Calculated properties

ωB97M-V//ωB97X-D3(BJ) run on gas-phase dissociation MeSH⁺ → SMe⁺ + H, parent molecule: methanethiol (remark: not checked against measurements) finished: dissociation energy at 0 K = 3.52 eV
ωB97M-V//ωB97X-D3(BJ) run on reaction Fe(CO)₂⁺(g) → Fe(CO)(g) + CO⁺(g) (remark: not checked against measurements; unsure, as CCSD(T) disagrees; a ground state's spin is unsure) finished: dissociation energy at 0 K = 9.39 eV
ωB97M-V//ωB97X-D3(BJ) run on gas-phase dissociation Zr(NMe2)2(OH)2⁻ → Zr(NMe2)(OH)2 + NMe2⁻ (remark: not checked against measurements; the ion is at best metastable) finished: dissociation energy at 0 K = 2.70 eV
ωB97M-V//ωB97X-D3(BJ) run on gas-phase dissociation ZnMe(CF3)⁻ → Zn(CF3)⁻ + CH3 (remark: not checked against measurements) finished: dissociation energy at 0 K = 1.56 eV
ωB97M-V//ωB97X-D3(BJ) run on gas-phase dissociation GaMe(NCO)⁻ → GaMe + NCO⁻ (remark: not checked against measurements) finished: dissociation energy at 0 K = 1.29 eV
ωB97M-V//ωB97X-D3(BJ) run on gas-phase dissociation Sn(CH2tBu)Cl3⁺ → SnCl3 + CH2tBu⁺ (rearranged) (remark: not checked against measurements; the ion is at best metastable) finished: dissociation energy at 0 K = -0.40 eV
ωB97M-V//ωB97X-D3(BJ) run on the gas-phase dissociation YCl2(OEt)⁺ → YCl(OEt)⁺ + Cl (remark: not checked against measurements) finished: dissociation energy at 0 K = 1.72 eV
ωB97M-V//ωB97X-D3(BJ) run on the gas-phase dissociation WFCl5⁺ → WFCl4⁺ + Cl (remark: not checked against measurements) finished: dissociation energy at 0 K = 0.54 eV
ωB97M-V//ωB97X-D3(BJ) run on the gas-phase dissociation Al(vinyl)2⁻ → Al(vinyl)⁻ + C2H3 (remark: not checked against measurements) finished: dissociation energy at 0 K = 3.32 eV
ωB97M-V//ωB97X-D3(BJ) run on the gas-phase dissociation EtCOOH⁺ → CH3CH2CO + OH⁺, parent molecule: propionic acid (remark: not checked against measurements) finished: dissociation energy at 0 K = 7.39 eV
ωB97M-V//ωB97X-D3(BJ) run on the gas-phase dissociation Hf(OiPr)4⁺ → Hf(OiPr)3⁺ + OiPr (remark: not checked against measurements) finished: dissociation energy at 0 K = 2.20 eV
ωB97M-V//ωB97X-D3(BJ) run on gas-phase dissociation MoCpMe⁻ → MoCp⁻ + CH3 (remark: not checked against measurements) finished: dissociation energy at 0 K = 2.61 eV